Calculated properties

[rev-vdW-DF2] Sn2S3O12 (space group R-3, rhombohedral), -2% (0001) biaxial strain: energy relative to the unstrained cell = 0.661 meV/atom, mean in-plane stress, positive in tension = -0.658 GPa
[PET-OMat-S (machine-learned potential)] RuPt (space group P-6m2), +3% biaxial strain in the (11-20) plane, other dimensions held: energy relative to the unstrained cell = 45.77 meV/atom, mean in-plane stress, positive in tension = 15.30 GPa
[PBE] tetragonal ZnF2, +3% uniaxial strain parallel to [001]: energy relative to the unstrained cell = 3.421 meV/atom, uniaxial stress, positive in tension = 3.091 GPa
[PET-MAD-S 1.6 (machine-learned potential)] Ba2HfZrO6 (space group P4/mmm), -0.8% biaxial strain in the (110) plane: energy relative to the unstrained cell = 1.909 meV/atom, mean in-plane stress, positive in tension = -2.658 GPa
[PET-OMat-S (machine-learned potential)] layered perovskite Rb2MnF4, -0.75% (001) biaxial strain: energy relative to the unstrained cell = 0.493 meV/atom, mean in-plane stress, positive in tension = -0.574 GPa
[GFN1-xTB (tight binding)] Ga3AlN4 (space group Pmc21), +3% uniaxial strain along [100], other dimensions held: energy relative to the unstrained cell = 6.033 meV/atom, uniaxial stress, positive in tension = 4.858 GPa
[PBEsol] stannite Cu2ZnGeSe4 (space group I-42m, tetragonal), +2% (001) biaxial strain: energy relative to the unstrained cell = 3.852 meV/atom, mean in-plane stress, positive in tension = 1.437 GPa
[PBEsol] α-Si3N4, +1.5% uniaxial strain parallel to [1-100]: energy relative to the unstrained cell = 2.374 meV/atom, uniaxial stress, positive in tension = 4.958 GPa